{"formula": "monoclinic HfO2", "case": "interstitial C, net spin 1 μB at charge -1 and 0 μB at charge -2, in a metastable form at charge -1", "xc": "DD-r2SCAN", "remark": "one charge is never the lowest (negative U); such values missed their lab check", "classical (Franck-Condon) emission energy for radiative electron capture at charge -1 [eV]": 1.47, "vertical photoionisation energy for electron release from charge state -2 [eV]": 3.85}